DFT results

1. monoclinic Cs2Mg2SnTe4 (space group C2/m): GGA-PBEsol speed of sound (shear waves, polycrystal) 1.601 km/s, Debye characteristic temperature from elastic data 159.2 K